Calculated properties

formula & case & method & remark & thermodynamic energy threshold E$_{thr}$ at 0 K [eV] \\
\hline
the gas-phase dissociative ionization e⁻ + GaFI2 → GaI2 + F⁺ + 2 e⁻ & - & PBE0-D3(BJ)//ωB97X-D3(BJ) & not checked against measurements & 22.29 \\
gas-phase dissociative ionization e⁻ + Ti(OMe)4 → Ti(OMe)3⁺ + OCH3 + 2 e⁻ & - & B2GP-PLYP-D3(BJ)//ωB97X-D3(BJ) & not checked against measurements & 10.55 \\
gas-phase reaction e + TeH(NCO) → NCO⁺ + TeH + 2e & - & PBE0-D3(BJ)//ωB97X-D3(BJ) & not checked against measurements & 14.15 \\
the gas-phase dissociative electron attachment e⁻ + c-C3H6 → C3H5⁻ (SMILES [CH]1CC1) + H & parent molecule: cyclopropane & B2GP-PLYP-D3(BJ)//ωB97X-D3(BJ) & not checked against measurements & 4.27 \\
the gas-phase dissociative ionization e⁻ + Si(OMe)3(OPh) → Si(OMe)2(OPh)⁺ + OCH3 + 2 e⁻ & - & B2GP-PLYP-D3(BJ)//ωB97X-D3(BJ) & not checked against measurements & 11.40 \\
the gas-phase dissociative ionization e⁻ + SiF2I2 → SiF2I⁺ + I + 2 e⁻ & - & r²SCAN-D4//ωB97X-D3(BJ) & not checked against measurements & 11.34 \\
gas-phase EI fragmentation BCl$_{3}$(OH$_{2}$) + e⁻ → [BCl$_{2}$(OH$_{2}$)]⁺ + Cl + 2e⁻ & - & r²SCAN-D4//ωB97X-D3(BJ) & not checked against measurements & 10.62 \\
reaction CoCl$_{2}$(AsH$_{3}$)(g) + e⁻ → CoCl(AsH$_{3}$)(g) + Cl⁻(g) & - & B2GP-PLYP-D3(BJ)//ωB97X-D3(BJ) & not checked against measurements & -0.35 \\
the gas-phase dissociative ionization e⁻ + Sn(NMe2) → Sn⁺ + NMe2 + 2 e⁻ & - & r²SCAN-D4//ωB97X-D3(BJ) & not checked against measurements & 9.69 \\
the gas-phase ion-pair formation e⁻ + ReO2(OH) → ReO2⁺ + OH⁻ + e⁻ & - & CCSD(T)//ωB97X-D3(BJ) & not checked against measurements; some of this molecule's thresholds have a large triples correction; a ground state's spin is unsure & 12.62 \\
the gas-phase dissociative ionization e⁻ + AlMe(NMe3) → Al(NMe3) + CH3⁺ + 2 e⁻ & - & PBE0-D3(BJ)//ωB97X-D3(BJ) & not checked against measurements & 12.80 \\
e + Si(NCO) → Si+ + NCO- + e (ion-pair production, gas phase) & - & CCSD(T)//ωB97X-D3(BJ) & not checked against measurements & 9.16 \\
the gas-phase dissociative ionization e⁻ + HfOI2 → HfI2⁺ + O + 2 e⁻ & - & B2GP-PLYP-D3(BJ)//ωB97X-D3(BJ) & not checked against measurements & 14.67 \\
gas-phase reaction e + TiCl$_{4}$(CO) → TiCl$_{3}$(CO) + Cl⁺ + 2e & - & B2GP-PLYP-D3(BJ)//ωB97X-D3(BJ) & not checked against measurements & 16.43 \\
reaction InHFCl(g) + e⁻ → InFCl(g) + H⁻(g) & - & B2GP-PLYP-D3(BJ)//ωB97X-D3(BJ) & not checked against measurements & 2.27 \\
the gas-phase dissociative electron attachment e⁻ + CClBrI2 → CClBrI + I⁻ & - & r²SCAN-D4//ωB97X-D3(BJ) & not checked against measurements & -1.61 \\
gas-phase dissociative electron attachment e⁻ + GeMe(vinyl) → GeMe⁻ + C2H3 & - & PBE0-D3(BJ)//ωB97X-D3(BJ) & not checked against measurements & 2.27 \\
gas-phase dissociative electron attachment e⁻ + TaCl3(OtBu) → TaCl3 + OtBu⁻ & - & B2GP-PLYP-D3(BJ)//ωB97X-D3(BJ) & not checked against measurements; a ground state's spin is unsure & 3.06 \\
gas-phase reaction e + NSi$_{2}$H$_{6}$ → SiH$_{3}$⁺ + SiH$_{3}$N + 2e & parent molecule: disilylaminyl radical & r²SCAN-D4//ωB97X-D3(BJ) & not checked against measurements & 12.28 \\
gas-phase dissociative ionization e⁻ + TiCl3(NEt2) → TiCl3⁺ + NEt2 + 2 e⁻ & - & PBE0-D3(BJ)//ωB97X-D3(BJ) & not checked against measurements & 11.98 \\
Ru(OH)⁻ formation by electron attachment to gas-phase RuF(OH) with loss of a neutral fluorine atom & - & r²SCAN-D4//ωB97X-D3(BJ) & not checked against measurements; a ground state's spin is unsure & 4.26 \\
the gas-phase dissociative electron attachment e⁻ + HfF2(NH2) → HfF(NH2)⁻ + F & - & PBE0-D3(BJ)//ωB97X-D3(BJ) & not checked against measurements & 6.29 \\
gas-phase dissociative electron attachment e⁻ + CF3CHFCF3 → i-C3F7⁻ + H & parent molecule: 1,1,1,2,3,3,3-heptafluoropropane & PBE0-D3(BJ)//ωB97X-D3(BJ) & not checked against measurements & 1.79 \\
the gas-phase ion-pair formation e⁻ + InMe2(O2CH) → InMe2⁺ + O2CH⁻ + e⁻ & - & CCSD(T)//ωB97X-D3(BJ) & not checked against measurements & 7.13 \\
gas-phase reaction e + SnH$_{2}$Cl$_{2}$ → SnHCl$_{2}$ + H⁺ + 2e & - & ωB97M-V//ωB97X-D3(BJ) & not checked against measurements & 16.49 \\
gas-phase reaction e + CoBr(CO) → CO⁺ + CoBr + 2e & - & PBE0-D3(BJ)//ωB97X-D3(BJ) & not checked against measurements; the double hybrid and the other functionals disagree & 15.87 \\
SiHF$_{2}$⁻ formation by electron attachment to gas-phase SiHF$_{2}$I with loss of a neutral iodine atom & - & ωB97M-V//ωB97X-D3(BJ) & not checked against measurements & 1.51 \\
the gas-phase ion-pair formation e⁻ + SiHFClBr → SiFClBr⁺ + H⁻ + e⁻ & - & r²SCAN-D4//ωB97X-D3(BJ) & not checked against measurements & 11.20 \\
electron-induced dipolar dissociation of gaseous WCl$_{4}$Br into Br⁻ and WCl$_{4}$⁺ & - & PBE0-D3(BJ)//ωB97X-D3(BJ) & not checked against measurements & 7.01 \\
the gas-phase dissociative ionization e⁻ + TiCl(NMe2) → TiCl + NMe2⁺ + 2 e⁻ & - & CCSD(T)//ωB97X-D3(BJ) & not checked against measurements; a ground state's spin is unsure; the ion is taken intact, though it has a lower isomer & 12.77 \\
gas-phase dissociative electron attachment e⁻ + MgMe(OH) → Mg(OH) + CH3⁻ & - & CCSD(T)//ωB97X-D3(BJ) & not checked against measurements & 2.69 \\
ionizing electron–MnI(CO)$_{5}$ collision in the gas phase that yields the MnI(CO)$_{4}$ cation, a neutral CO fragment and 2 free electrons & - & ωB97M-V//ωB97X-D3(BJ) & not checked against measurements; far from the other functionals; a ground state's spin is unsure & 8.61 \\